First-principles data

According to PET-OMat-S (machine-learned potential), scheelite-type ScVO4 (biaxially strained by +1.5% in the (001) plane, cell otherwise fixed) has an elastic strain energy of 5.932 meV per atom and a mean in-plane normal stress in the tension-positive convention of 5.625 GPa. According to SevenNet-l3i5 (machine-learned potential), V4GaGe (P4/mmm) (biaxially strained by +2% in the (001) plane) has an elastic strain energy of 8.186 meV per atom and a mean in-plane normal stress in the tension-positive convention of 4.615 GPa. At the r²SCAN+D3(BJ) level, In3Ga5Se5S3 (P3m1) (biaxially strained by +1.5% in the (0001) plane, cell otherwise fixed) shows an elastic strain energy of 4.131 meV per atom and a mean in-plane normal stress in the tension-positive convention of 1.696 GPa. According to SevenNet-0+D3(BJ) (machine-learned potential), spinel ZnGa2O4 (Fd-3m) (ε = +3% along [110], all other strain components zero) has an elastic strain energy of 7.918 meV per atom and a uniaxial stress (tension positive) of 7.762 GPa. According to PBEsol+D3(BJ), Ga3P2As (P3m1) (-3% biaxial strain in the (0001) plane) has an elastic strain energy of 23.73 meV per atom and a mean in-plane normal stress in the tension-positive convention of -6.305 GPa. At the TM level, Al2AsSb (P3m1) (+1% biaxial strain in the (0001) plane) shows an elastic strain energy of 2.180 meV per atom and a mean in-plane normal stress in the tension-positive convention of 1.347 GPa. According to DFT (PBEsol), MoSi2-type Au2Al (biaxially strained by +2% in the (110) plane) (remark: doubtful) has an elastic strain energy of 7.018 meV per atom. At the r2SCAN meta-GGA level, B3PAsSb (P3m1) (biaxially strained by -2.25% in the (0001) plane) shows an elastic strain energy of 16.80 meV per atom and a mean in-plane normal stress in the tension-positive convention of -8.550 GPa. According to PET-OMat-S (machine-learned potential), L12 Fe3Ga (Pm-3m) (-1% biaxial strain in the (001) plane) has an elastic strain energy of 0.762 meV per atom and a mean in-plane normal stress in the tension-positive convention of -1.149 GPa. According to MACE-MPA-0 (machine-learned potential), Ba2VO4 (I4/mmm) (biaxially strained by +3% in the (100) plane) has an elastic strain energy of 12.36 meV per atom and a mean in-plane normal stress in the tension-positive convention of 3.974 GPa. At the DFT-LDA level, InGa3Te3Se (P3m1) (biaxially strained by -0.75% in the (0001) plane) shows an elastic strain energy of 0.988 meV per atom and a mean in-plane normal stress in the tension-positive convention of -0.715 GPa. At the HSE06 hybrid DFT level, GaSnSb (P-3m1) (+1.5% uniaxial strain along [1-100]) shows an elastic strain energy of 1.534 meV per atom and a uniaxial stress (tension positive) of 1.054 GPa. According to r2SCAN meta-GGA, Ga2AlNP2 (I-4m2) (ε = +3% along [001], all other strain components zero) has an elastic strain energy of 7.737 meV per atom and a uniaxial stress (tension positive) of 4.794 GPa. According to r2SCAN meta-GGA, 15R-ZnS (R3m) (biaxially strained by +4.5% in the (0001) plane) has an elastic strain energy of 36.48 meV per atom and a mean in-plane normal stress in the tension-positive convention of 6.199 GPa. At the PET-MAD-S 1.6 (machine-learned potential) level, Sn5GeSi4C2 (Cm) (biaxially strained by +2% in the (001) plane) shows an elastic strain energy of 8.408 meV per atom and a mean in-plane normal stress in the tension-positive convention of 3.016 GPa. According to DFT-LDA, ordered Sc0.75In0.25N (Cmmm) (biaxially strained by +4.5% in the (001) plane) has an elastic strain energy of 61.32 meV per atom and a mean in-plane normal stress in the tension-positive convention of 18.34 GPa. At the r²SCAN+D3(BJ) level, Cu2TeBr6 (R-3) (+2.4% [1-100] uniaxial strain) shows an elastic strain energy of 1.467 meV per atom and a uniaxial stress (tension positive) of 0.677 GPa. At the r2SCAN meta-GGA level, Ag4TeS7 (P1) (+3.6% biaxial strain in the (001) plane, other dimensions held) shows an elastic strain energy of 13.08 meV per atom and a mean in-plane normal stress in the tension-positive convention of 2.235 GPa. According to r²SCAN+D3(BJ), CoAsO4 (C2/m) (biaxially strained by +2.4% in the (100) plane, cell otherwise fixed) has an elastic strain energy of 19.37 meV per atom and a mean in-plane normal stress in the tension-positive convention of 11.96 GPa. According to PET-MAD-S 1.6 (machine-learned potential), Zr2CoSi2 (C2/m) (ε = +1.6% along [010], all other strain components zero) has an elastic strain energy of 2.796 meV per atom and a uniaxial stress (tension positive) of 3.465 GPa. According to PET-OMat-S (machine-learned potential), Mo2Ru3Ni (P3m1) (strained +2.25% in shear between [11-20] and [1-100]) has an elastic strain energy of 1.748 meV per atom and a σ_shear of 1.804 GPa. At the r²SCAN+rVV10 level, InGeCrF6 (P3) (+1.5% uniaxial strain along [11-20], other dimensions held) (remark: doubtful) shows an elastic strain energy of 0.819 meV per atom and a uniaxial stress (tension positive) of 1.087 GPa. At the r2SCAN meta-GGA level, YAgSSe (Cmm2) (+0.75% uniaxial strain along [010]) shows an elastic strain energy of 0.360 meV per atom and a uniaxial stress (tension positive) of 0.662 GPa. According to PET-OMat-S (machine-learned potential), CaAgRhH6 (F-43m) (ε = +1.5% along [001], all other strain components zero) has an elastic strain energy of 0.558 meV per atom and a uniaxial stress (tension positive) of 1.253 GPa. According to r2SCAN meta-GGA, CsTlCu2Br3Cl (P1) (-2.4% biaxial strain in the (001) plane) has an elastic strain energy of 2.380 meV per atom and a mean in-plane normal stress in the tension-positive convention of -0.490 GPa. According to HISS, Si5C3Ge2 (I-4m2) (biaxially strained by -0.8% in the (001) plane) (remark: doubtful) has an elastic strain energy of 1.619 meV per atom. According to PET-MAD-S 1.6 (machine-learned potential), 4H-Ge (P63/mmc) (+3.6% biaxial strain in the (11-20) plane, other dimensions held) has an elastic strain energy of 24.94 meV per atom and a mean in-plane normal stress in the tension-positive convention of 4.505 GPa. At the PET-MAD-S 1.6 (machine-learned potential) level, GaAl2PAs2 (I-4m2) (-1% [001] uniaxial strain) shows an elastic strain energy of 0.515 meV per atom and a uniaxial stress (tension positive) of -0.738 GPa. At the r²SCAN+D3(BJ) level, AlGaSnI6 (R3) (-0.5% uniaxial strain along [1-100]) shows an elastic strain energy of 0.057 meV per atom and a uniaxial stress (tension positive) of -0.088 GPa. At the optPBE-vdW level, ordered Zn0.5Hg0.5O (C2/c) (biaxially strained by -3% in the (001) plane) shows an elastic strain energy of 8.349 meV per atom and a mean in-plane normal stress in the tension-positive convention of -2.959 GPa. According to r2SCAN meta-GGA, Ba2HfS4 (I4/mmm) (biaxially strained by -0.75% in the (001) plane) has an elastic strain energy of 1.382 meV per atom and a mean in-plane normal stress in the tension-positive convention of -1.088 GPa. According to r2SCAN meta-GGA, InGa3P3Sb (P3m1) (+0.8% biaxial strain in the (11-20) plane) has an elastic strain energy of 1.265 meV per atom and a mean in-plane normal stress in the tension-positive convention of 1.109 GPa.